Computed values

A Cu(Ge) center in rutile GeO2 (charge -1, spin 1, about D2h symmetry) was studied in DD-PBE0 on HSE06 geometries, where its N↑ − N↓ summed over all Cu atoms equals 1.14 electrons, its N↑ − N↓ summed over all Ge atoms equals 0.01 electrons and its N↑ − N↓ summed over all O atoms equals 0.85 electrons.
Within RPBE on r2SCAN geometries, Fe on Ir's site in Ir [Fm-3m] is found to have a local magnetic moment on Fe of 2.58 Bohr magnetons.
Within rev-vdW-DF2//r2SCAN+rVV10, the reaction O-H* + Ru(EtCp)2 → O-Ru(EtCp)* + EtCpH (Ru(EtCp)2 = bis(ethylcyclopentadienyl)ruthenium) at a full inhibitor layer of CF3COOH (bound by CF3COOH + OH* → C2O2F3* + H2O; 3.4 per nm²) on amorphous SiO2 with 4.1 OH/nm² (slab cell with a surface area of 1.45 nm²) (remark: not checked against measurements; a higher saddle may lie on the way; crowded by its periodic images; from a constrained structure, not a true saddle; one patch of a glass that a learned potential made; the slab has a lower form) is found to have a surface reaction barrier starting from the adsorbed state of 3.55 eV.
gaseous AlCl3(NMe3) (name: trichloro(trimethylamine)aluminium) was studied in ωB97M-V//ωB97X-D3(BJ) (remark: not checked against measurements; spin-contaminated), where its anion vertical detachment energy (anion consists of loosely bound fragments) equals 4.00 eV.
the reaction MoHCp(CO)* → MoCp(CO)* + H* on Mo(110) was studied in rev-vdW-DF2 (remark: this method puts whole depositions too far uphill; close to its periodic image, so may depend on the cell's size), where its reaction energy with each species adsorbed separately equals 0.10 eV.
An F atom (in F4S; bonded to S; F-S 1.62 Å) of reacted SF6 (split into F4S (on Co) and 2 × F (on Co)) on adsorbate-free Co(0001) (surface coverage 1.19 nm⁻²) was studied in RPBE ΔSCF on r2SCAN+rVV10 geometries (remark: its lab check passed, but had no case like this; other products may be lower), where its F 1s binding energy (referenced to the Fermi level, calibrated to one measured line) equals 686.45 eV.
Within LAK on r2SCAN geometries, an O atom (bonded to 2 In and 1 Ga; 2.88 Å from the defect) at an O vacancy holding one H (charge +1; as H on metal; the missing O was bonded to 1 In and 3 Zn; nearest metals Zn at 1.8 Å, Zn at 2.0 Å, In at 2.2 Å, Zn at 2.6 Å and Ga at 3.3 Å) in amorphous InGaZnO4 (remark: such values missed their lab check; a learned potential made the glass) is found to have a ¹⁷O quadrupole coupling constant (C_Q) of 4.38 MHz.
Within r2SCAN+rVV10//rev-vdW-DF2, the reaction Si3H8* → SiH3SiH2* + SiH3* on Si-terminated tetragonal MoSi2(112) precovered with 12.1 O per nm² (1.24 nm² cell) (remark: not checked against measurements; the surface itself rearranges; the layer has a lower arrangement that the search missed; may include a further rebuilding of the surface) is found to have a reaction energy with each species adsorbed separately of -0.09 eV.
Within r2SCAN + Boltzmann transport with a constant mean free path, CoPtO2 [R-3m] (r2SCAN structure) (remark: this method missed its lab check; the mean Hall coefficient's sign depends on the scattering that is assumed; may not be converged; so anisotropic that a polycrystal's value can lie far from the mean; numerically unsure, as it hardly conducts in one direction) is found to have an ordinary low-field Hall coefficient RH for B ∥ a at 295 K (negative for electrons) of -1.65 ×10⁻¹⁰ m³/C, an ordinary weak-field Hall coefficient at 295 K with the field along the c axis (negative for electron-like carriers) of -1.74 ×10⁻¹⁰ m³/C and an ordinary RH at 295 K (low-field limit, directional average, negative if electron-like) of -1.68 ×10⁻¹⁰ m³/C.
A N(i) center in A-type La2O3 (chemical potentials referenced to the elemental phases) was studied in rev-vdW-DF2 with HSE06 band edges (remark: a lower state may be missing; not checked against measurements), where its defect formation energy E^f for a mid-gap Fermi level equals 3.05 eV and its lowest-formation-energy charge state at midgap equals -1 e.
Within ωB97M-V//ωB97X-D3(BJ), gaseous AsCl(NHtBu) (name: (tert-butylamido)chloroarsenic) (remark: not checked against measurements) is found to have an adiabatic electron affinity (EA_a) of 1.44 eV.
Within r2SCAN ΔSCF, F on O's site in HfZrO4 [Pc] (polar orthorhombic phase, Hf and Zr in alternate (001) planes, charge +1, on the O site with 2 Hf at 2.04 to 2.13 Å and 1 Zr at 2.17 Å, atom: O with 2 Hf at 2.11 to 2.14 Å and 2 Zr at 2.17 to 2.30 Å, 4.2 Å from the defect) (remark: such values missed their lab check) is found to have an O 1s core-level shift relative to the same site in the perfect crystal of 0.37 eV, a ΔEB(O 1s) relative to the perfect-crystal O site average of 0.58 eV, an O 1s initial-state CLS vs. the equivalent site in defect-free bulk of 0.33 eV and a ΔEB(O 1s) due to final-state effects (vs. the same site in the pristine host) of 0.04 eV.